Computed values

- Li3In (space group I4/mmm), neutral In vacancy, 32-atom cell: r²SCAN average displacement of first-nearest-neighbor atoms away from the defect site 0.028 angstrom, maximum displacement of a host atom from its unrelaxed position 0.097 angstrom
- MoGeSi (space group I4mm), neutral Ge-on-Si antisite, 27-atom cell: PBEsol average displacement of first-nearest-neighbor atoms away from the defect site 0.019 angstrom, maximum displacement of a host atom from its unrelaxed position 0.025 angstrom